First-principles data

orthorhombic copper diselenide, neutral vacancy on the copper sublattice (VCu), in the selenium-rich limit, using a cell of 24 atoms | PBE (remark: doubtful: it includes the strain energy of another functional's geometry) | defect formation energy: 0.3 eV
Zr3GeO8 in Cmmm, neutral hydrogen interstitial (H_i), supercell size: 24 atoms, reference: pure elements | PBEsol | defect formation energy: 0.7 eV
Cs3NbO8 in I-42m, neutral Cs vacancy (12-fold site), 48-atom cell, from the pure elements | LDA (remark: doubtful: it includes the strain energy of another functional's geometry) | defect formation energy: 4.3 eV
Ga5AlN6 in Cm, neutral vacancy on the gallium sublattice (VGa) (site 4 of 5), supercell size: 36 atoms, reference: pure elements | PBE (remark: doubtful: it includes the strain energy of another functional's geometry) | defect formation energy: 7.4 eV
NaAlGe in P4/nmm, neutral vacancy on the sodium sublattice (VNa), supercell size: 24 atoms, reference: pure elements | PBEsol (remark: doubtful: it includes the strain energy of another functional's geometry) | defect formation energy: 1.0 eV
Ga3AlAs3Sb in Pm, neutral antisite antimony on the gallium sublattice (SbGa) (next to 4 As), supercell size: 32 atoms, reference: pure elements | PET-MAD-S 1.6+D3(BJ) (machine-learned potential) | defect formation energy: 2.3 eV
TiCoNiSi6 in P3m1, neutral vacancy on the titanium sublattice (VTi), supercell size: 36 atoms, reference: pure elements | MACE-MPA-0 (machine-learned potential) | defect formation energy: 2.8 eV
In2Ga3AlAs6 in Cm, neutral antisite gallium on the indium sublattice (GaIn) (site 1 of 2), supercell size: 36 atoms, reference: pure elements | r2SCAN | defect formation energy: -0.2 eV
SnSiS4 in P-4m2, neutral Si-on-S antisite (next to 2 Si), 24-atom cell, from the pure elements | LDA | defect formation energy: 2.8 eV
LaAlO3 in I4/mcm, neutral Al vacancy, 40-atom cell, from the pure elements | RPBE (remark: doubtful: it includes the strain energy of another functional's geometry) | defect formation energy: 11.4 eV
MgZnO2 in Cm, neutral vacancy on the oxygen sublattice (VO) (site 8 of 8), supercell size: 32 atoms, reference: pure elements | LDA (remark: doubtful: it includes the strain energy of another functional's geometry) | defect formation energy: 4.9 eV
Sb6SSe4Te4 in Cm, neutral vacancy on the antimony sublattice (VSb) (site 1 of 4), supercell size: 30 atoms, reference: pure elements | LDA (remark: doubtful: it includes the strain energy of another functional's geometry) | defect formation energy: 1.9 eV
germanium nitride in I-43d, neutral vacancy on the nitrogen sublattice (VN), in the nitrogen-rich limit, using a cell of 28 atoms | PBEsol | defect formation energy: 2.7 eV
Cd3ZnSe2Te2 in P3m1, neutral Te-on-Se antisite (next to 3 Cd and 1 Zn), 32-atom cell, from the pure elements | optB86b-vdW (remark: doubtful: it includes the strain energy of another functional's geometry) | defect formation energy: 0.5 eV
LaYAl2O6 in R32, neutral La vacancy, 40-atom cell, from the pure elements | PET-OMat-S+D3(BJ) (machine-learned potential) | defect formation energy: 13.0 eV
Ga3Al3N5P in P3m1, neutral vacancy on the nitrogen sublattice (VN) (site 5 of 5), supercell size: 36 atoms, reference: pure elements | SCAN (remark: doubtful: it includes the strain energy of another functional's geometry) | defect formation energy: 3.8 eV
cadmium oxide in F-43m, neutral vacancy on the cadmium sublattice (VCd), in the oxygen-rich limit, using a cell of 32 atoms | LDA (remark: doubtful: it includes the strain energy of another functional's geometry) | defect formation energy: 3.2 eV
BaMn2As2 in I4/mmm, neutral As vacancy, 25-atom cell, from the pure elements | PBEsol | defect formation energy: 3.4 eV
Mg4SiGe in P4/mmm, neutral antisite magnesium on the silicon sublattice (MgSi), supercell size: 24 atoms, reference: pure elements | PBEsol+D3(BJ) (remark: doubtful: it includes the strain energy of another functional's geometry) | defect formation energy: 2.1 eV
Re2RuPtSi2 in Pmn2_1, neutral hydrogen interstitial (H_i), supercell size: 24 atoms, reference: pure elements | PET-MAD-S 1.6 (machine-learned potential) | defect formation energy: 0.9 eV
gallium phosphide in I-4m2, neutral vacancy on the gallium sublattice (VGa), +1.2% biaxial (001) strain, 32-atom supercell, P-rich conditions | PBE | defect formation energy: 3.5 eV
Sb4SSe3Te2 in P1, neutral vacancy on the antimony sublattice (VSb) (site 3 of 4), supercell size: 30 atoms, reference: pure elements | rev-vdW-DF2 | defect formation energy: 1.9 eV
PbHgS2 in R3m, neutral vacancy on the mercury sublattice (VHg), supercell size: 28 atoms, reference: pure elements | r2SCAN | defect formation energy: 2.2 eV
Zr6PtGa2 in P-62m, neutral antisite platinum on the gallium sublattice (PtGa), supercell size: 27 atoms, reference: pure elements | PBE | defect formation energy: -0.2 eV